Computed values

cubic gallium arsenide, point defect As_i, charge -1, atom: Ga with 4 As at 2.34 to 2.49 Å, 2.3 Å from the defect | r2SCAN ΔSCF (remark: such values missed their lab check, which had only other elements; one k-point can split like atoms by about 0.3 eV) | EB(Ga 2p) − EB(Ga 2p, perfect crystal): -0.58 eV | initial-state component of the gallium 2p XPS chemical shift, referenced to the defect-free host: -0.48 eV | screening contribution to the Ga 2p binding-energy shift with respect to the pristine crystal: -0.10 eV
a-InGaZnO (In:Ga:Zn = 1:3:6), Ga atom (with a share of the trapped electrons; neighbours O at 1.86, 1.93 and 1.95 Å; nearest metal Ga at 2.50 Å; 1.68 Å from the defect) at an O vacancy (charge 0; the missing O was bonded to 2 Ga and 1 Zn; nearest metals Ga at 1.3 Å, Ga at 1.7 Å, Zn at 2.3 Å, Ga at 3.1 Å and Zn at 3.1 Å) | LAK ΔSCF on r2SCAN geometries (remark: not checked against measurements; a learned potential made the glass) | core-electron binding energy shift ΔCEBE of Ga 2p from the Ga mean in the defect-free film: -0.33 eV
amorphous In-Ga-Zn oxide (In:Ga:Zn = 2:1:2), Ga atom (neighbours O at 1.84, 1.91, 2.07 and 2.15 Å; H at 1.68 Å; nearest metal Zn at 2.94 Å; 1.68 Å from the defect) at an O vacancy holding one H (charge -1; as H on metal; the missing O was bonded to 1 In, 1 Ga and 1 Zn; nearest metals Ga at 1.9 Å, Zn at 1.9 Å, In at 2.2 Å, In at 3.5 Å and Ga at 3.5 Å) | r2SCAN ΔSCF (remark: not checked against measurements; a learned potential made the glass; it may ionize in a larger cell; metals trap two of the electrons, and in HSE06 such forms are almost never as stable as charge +1; without the cell's charged background, about 0.2 eV higher per unit of positive charge) | core-electron binding energy shift ΔCEBE of Ga 2p from the Ga mean in the defect-free film: 0.23 eV
amorphous gallium zinc oxide with an atomic Ga:Zn ratio of 5:1, Ga atom (neighbours O at 1.84, 1.84 and 1.88 Å; H at 1.55 Å; nearest metal Zn at 3.01 Å; 1.55 Å from the defect) at an O vacancy holding one H (charge -1; as H on metal; the missing O was bonded to 2 Ga and 2 Zn; nearest metals Ga at 1.4 Å, Ga at 1.7 Å, Ga at 2.1 Å, Ga at 3.0 Å and Ga at 3.6 Å) | LAK ΔSCF on r2SCAN geometries (remark: not checked against measurements; a learned potential made the glass; metals trap two of the electrons, and in HSE06 such forms are almost never as stable as charge +1; without the cell's charged background, about 0.2 eV higher per unit of positive charge) | core-electron binding energy shift ΔCEBE of Ga 2p from the Ga mean in the defect-free film: -0.36 eV
β-gallium oxide (C2/m), V_O-V_O complex, charge +2, on the O site with 3 Ga at 1.84 to 1.94 Å, atom: Ga with 2 O at 1.86 Å and 1 Ga at 2.50 Å, 1.4 Å from the defect | r2SCAN ΔSCF (remark: such values missed their lab check, which had only other elements) | gallium 2p core-electron binding energy minus its value at the same site in the defect-free lattice: 1.00 eV | Ga 2p XPS chemical shift vs. the mean of all gallium sites in the defect-free crystal: 1.04 eV | initial-state contribution to the Ga 2p core-level shift relative to the same site in the perfect crystal: 1.47 eV | final-state contribution to the Ga 2p core-level shift relative to the same site in the perfect crystal: -0.47 eV
a-InGaZnO (In:Ga:Zn = 2:1:1), Ga atom (neighbours O at 1.85, 1.89, 1.92, 1.95 and 2.28 Å; nearest metal Zn at 3.05 Å), quenched sample no. 4, free of defects | HSE06 ΔSCF on r2SCAN geometries (remark: not checked against measurements; a learned potential made the glass) | core-electron binding energy shift ΔCEBE of Ga 2p from the Ga mean in the defect-free film: 0.19 eV
amorphous HfO2 film on amorphous InGaZn4O7, Ga atom (bonded to 3 O at 1.80 to 1.87 Å and 1 F at 1.91 Å; bonded to the added F; 0.4 Å into the amorphous InGaZn4O7 from the interface) at an O vacancy with added F (charge +1; 0.3 Å into the amorphous InGaZn4O7 from the interface) in a stack | HSE06 ΔSCF (remark: atoms' shifts narrowly missed their lab check; one small model of the interface) | Ga 2p binding energy shift with respect to the same atom without the defect: 0.69 eV
amorphous HfO2 film on amorphous InGaZnO4, Ga atom (bonded to 4 O at 1.82 to 1.88 Å; 2.7 Å from the defect's centre; 5.8 Å into the amorphous InGaZnO4 from the interface) at an O vacancy (charge +2; 6.5 Å into the amorphous InGaZnO4 from the interface) in a stack | PBEsol ΔSCF on HSE06 geometries (remark: atoms' shifts narrowly missed their lab check; one small model of the interface) | Ga 2p binding energy shift with respect to the same atom without the defect: 0.39 eV | Ga 2p chemical shift due to initial-state effects, relative to the same atom in the defect-free system: 0.43 eV | final-state relaxation contribution to the Ga 2p BE shift vs. the same atom with no defect: -0.04 eV
InGaZnO4 with an amorphous structure, Ga atom (neighbours O at 1.82, 1.83, 1.98, 1.98 and 2.15 Å; nearest metal In at 3.03 Å; 2.52 Å from the defect) at interstitial H (charge +1; as a hydroxyl; nearest metals Ga at 2.5 Å, In at 2.7 Å, In at 2.8 Å, Ga at 3.1 Å and In at 3.1 Å) | LAK ΔSCF on r2SCAN geometries (remark: not checked against measurements; a learned potential made the glass; without the cell's charged background, about 0.2 eV higher per unit of positive charge) | core-electron binding energy shift ΔCEBE of Ga 2p from the Ga mean in the defect-free film: 0.26 eV
amorphous Ga-Zn oxide (Ga:Zn = 1:2), Ga atom (neighbours O at 1.79, 1.84 and 1.86 Å; H at 1.65 Å; nearest metal Zn at 2.98 Å; 1.65 Å from the defect) at an O vacancy holding one H (charge +1; as H on metal; the missing O was bonded to 2 Ga and 1 Zn; nearest metals Ga at 1.8 Å, Zn at 1.9 Å, Zn at 2.5 Å, Ga at 3.2 Å and Zn at 3.6 Å) | HSE06 ΔSCF on r2SCAN geometries (remark: not checked against measurements; a learned potential made the glass; includes a lasting rearrangement of the glass; without the cell's charged background, about 0.2 eV higher per unit of positive charge) | core-electron binding energy shift ΔCEBE of Ga 2p from the Ga mean in the defect-free film: -0.04 eV
amorphous gallium zinc oxide with an atomic Ga:Zn ratio of 2:1, nearest metal to an H on metal at interstitial H (charge -1) | r2SCAN ΔSCF (remark: not checked against measurements; a learned potential made the glass; without the cell's charged background, about 0.2 eV higher per unit of positive charge; most sites include a lasting rearrangement of the glass; most sites probably have a lower form) | mean Ga 2p core-level binding-energy shift over 4 Ga sites (relative to the Ga mean in the defect-free film): -0.08 eV | Ga 2p XPS binding-energy shift from the element's average in the defect-free film (lowest of 4 sites occupied by Ga): -0.44 eV | Ga 2p chemical shift with respect to the average Ga 2p binding energy in the defect-free film, highest of 4 sites where that atom is gallium: 0.20 eV
amorphous Al2O3 film on amorphous InGaZnO4, Ga atom (bonded to 4 O at 1.81 to 1.90 Å; 4.0 Å into the amorphous InGaZnO4 from the interface) in a stack | HSE06 ΔSCF (remark: atoms' shifts narrowly missed their lab check; one small model of the interface) | Ga 2p chemical shift from the average binding energy in the bulk-like region of the amorphous InGaZnO4: 0.21 eV
a-InGaZnO (In:Ga:Zn = 2:1:3), Ga atom (neighbours O at 1.82, 1.86, 1.87 and 1.88 Å; nearest metal Ga at 2.74 Å), quenched sample no. 1, free of defects | HSE06 ΔSCF on r2SCAN geometries (remark: not checked against measurements; a learned potential made the glass) | core-electron binding energy shift ΔCEBE of Ga 2p from the Ga mean in the defect-free film: 0.09 eV
amorphous indium gallium oxide with an atomic In:Ga ratio of 3:1, Ga atom (neighbours O at 1.87, 1.89 and 1.89 Å; H at 1.53 Å; nearest metal In at 3.00 Å; 1.53 Å from the defect) at interstitial H (charge -1; as H on metal; nearest metals Ga at 1.5 Å, In at 2.3 Å, In at 2.5 Å, In at 3.3 Å and Ga at 3.4 Å) | r2SCAN ΔSCF (remark: not checked against measurements; a learned potential made the glass; usually not the lowest form at this charge; includes a lasting rearrangement of the glass; without the cell's charged background, about 0.2 eV higher per unit of positive charge) | core-electron binding energy shift ΔCEBE of Ga 2p from the Ga mean in the defect-free film: -0.37 eV
wurtzite gallium nitride (P63mc), N_i-Al_Ga complex, charge -1, atom: Ga with 4 N at 1.80 to 1.96 Å, 1.8 Å from the defect | HSE06 ΔSCF on r2SCAN geometries (remark: such values missed their lab check, which had only other elements) | EB(Ga 2p) − EB(Ga 2p, perfect crystal): -0.88 eV
amorphous-Al2O3/β-Ga2O3(-201) stack, Ga atom (bonded to 4 O at 1.77 to 2.08 Å; 5.0 Å from the defect's centre; 0.1 Å into the β-Ga2O3 from the interface) at an O vacancy with added H (charge +3; 4.6 Å into the β-Ga2O3 from the interface) in a stack | PBEsol ΔSCF on HSE06 geometries (remark: atoms' shifts narrowly missed their lab check; one small model of the interface; the glass has partly ordered; includes a wider rearrangement of the stack; atoms move off their sites; the passivant doesn't stay bonded at the defect) | core-level Ga 2p binding-energy shift (relative to the mean line inside the β-Ga2O3 without the defect): 1.08 eV | initial-state part of the Ga 2p shift (relative to the mean line inside the β-Ga2O3 without the defect): 1.21 eV | final-state (screening) part of the Ga 2p shift (relative to the mean line inside the β-Ga2O3 without the defect): -0.13 eV
(1-100) GaN capped with Si3N4, Ga atom (bonded to 4 N at 1.93 to 1.99 Å; 1.7 Å into the GaN from the interface) in a stack | r2SCAN ΔSCF on HSE06 geometries (remark: atoms' shifts narrowly missed their lab check; one small model of the interface) | ΔEB(Ga 2p) referenced to the average line position inside the GaN: 0.19 eV
amorphous indium gallium oxide with an atomic In:Ga ratio of 2:1, metal atom (of those within 4 Å) whose 1s level changes most at an O vacancy (charge +2) | LAK ΔSCF on r2SCAN geometries (remark: not checked against measurements; a learned potential made the glass; without the cell's charged background, about 0.2 eV higher per unit of positive charge; some sites aren't minima in HSE06; some sites include a lasting rearrangement of the glass) | mean Ga 2p core-level binding-energy shift over 4 Ga sites (relative to the Ga mean in the defect-free film): 0.30 eV | Ga 2p XPS binding-energy shift from the element's average in the defect-free film (lowest of 4 sites occupied by Ga): -0.19 eV | Ga 2p chemical shift with respect to the average Ga 2p binding energy in the defect-free film, highest of 4 sites where that atom is gallium: 0.62 eV
a-InGaZnO (In:Ga:Zn = 3:1:1), Ga atom (neighbours O at 1.86, 1.87, 1.93, 1.98 and 2.05 Å; nearest metal In at 3.00 Å), quenched sample no. 2, free of defects | r2SCAN ΔSCF (remark: not checked against measurements; a learned potential made the glass) | core-electron binding energy shift ΔCEBE of Ga 2p from the Ga mean in the defect-free film: -0.25 eV
a-InGaZnO (In:Ga:Zn = 1:3:2), Ga atom (neighbours O at 1.80, 1.84, 1.86 and 1.89 Å; nearest metal Ga at 2.84 Å), quenched sample no. 3, free of defects | LAK ΔSCF on r2SCAN geometries (remark: not checked against measurements; a learned potential made the glass) | core-electron binding energy shift ΔCEBE of Ga 2p from the Ga mean in the defect-free film: 0.11 eV
amorphous gallium zinc oxide with an atomic Ga:Zn ratio of 1:5, random atom, defects: none | r2SCAN ΔSCF (remark: not checked against measurements; a learned potential made the glass) | Ga 2p XPS binding-energy shift from the element's mean in the defect-free film (4-site average): -0.08 eV | lowest Ga 2p core-level shift among 4 sites, relative to the mean Ga 2p binding energy of the defect-free film: -0.29 eV | Ga 2p core-level binding energy shift relative to the Ga average in the defect-free film (maximum over 4 sites): 0.09 eV | Ga 2p ΔBE spread (1σ over 4 sites): 0.19 eV | O 1s XPS binding-energy shift from the element's mean in the defect-free film (16-site average): 0.13 eV | lowest O 1s core-level shift among 16 sites, relative to the mean O 1s binding energy of the defect-free film: -0.27 eV
a-InGaZnO (In:Ga:Zn = 1:1:2), Ga atom (with a share of the trapped electrons; neighbours O at 1.83, 1.85 and 1.87 Å; nearest metal Ga at 2.56 Å; 1.56 Å from the defect) at an O vacancy (charge 0; the missing O was bonded to 1 In and 2 Ga; nearest metals Ga at 1.5 Å, Ga at 1.6 Å, In at 2.3 Å, Zn at 3.1 Å and Ga at 3.4 Å) | HSE06 ΔSCF on r2SCAN geometries (remark: not checked against measurements; a learned potential made the glass) | core-electron binding energy shift ΔCEBE of Ga 2p from the Ga mean in the defect-free film: -0.37 eV
amorphous In-Ga-Zn oxide (In:Ga:Zn = 4:2:3), Ga atom (with a share of the trapped electrons; neighbours O at 1.87, 1.90 and 1.97 Å; nearest metal In at 2.65 Å; 1.51 Å from the defect) at an O vacancy (charge 0; the missing O was bonded to 1 In and 2 Ga; nearest metals Ga at 1.5 Å, In at 1.7 Å, Ga at 2.9 Å, In at 3.0 Å and Zn at 3.2 Å) | LAK ΔSCF on r2SCAN geometries (remark: not checked against measurements; a learned potential made the glass) | core-electron binding energy shift ΔCEBE of Ga 2p from the Ga mean in the defect-free film: -0.40 eV
a-InGaZnO (In:Ga:Zn = 1:1:4), Ga atom (neighbours O at 1.81, 1.87 and 1.89 Å; H at 1.53 Å; nearest metal Ga at 3.04 Å; 1.53 Å from the defect) at interstitial H (charge -1; as H on metal; nearest metals Ga at 1.5 Å, In at 2.3 Å, Zn at 2.5 Å, Zn at 2.5 Å and Zn at 3.1 Å) | HSE06 ΔSCF on r2SCAN geometries (remark: not checked against measurements; a learned potential made the glass; usually not the lowest form at this charge; includes a lasting rearrangement of the glass; without the cell's charged background, about 0.2 eV higher per unit of positive charge) | core-electron binding energy shift ΔCEBE of Ga 2p from the Ga mean in the defect-free film: -0.43 eV